Calculated properties

crystal & space group & case & functional & result \\
\hline
Ca2IrN2 & I4/mmm & - & r²SCAN & main component V_zz of the EFG tensor at Ca 0.27 ×10²¹ V/m²; EFG asymmetry (Ca) 0.00; Ca quadrupolar coupling constant C_Q (absolute value) 0.267 MHz; highest nuclear quadrupole resonance frequency of calcium 0.057 MHz; main component V_zz of the EFG tensor at N -5.75 ×10²¹ V/m²; EFG asymmetry (N) 0.00 \\
Ta3Ru4Sn & Pmmm & Sn-119 Moessbauer spectrometry & r²SCAN & tin isomer shift referenced to SnO2 or CaSnO3 1.29 mm/s; quadrupole splitting ΔE_Q of Sn -0.53 mm/s; main component V_zz of the EFG tensor at Sn 5.99 ×10²¹ V/m²; EFG asymmetry (Sn) 0.65 \\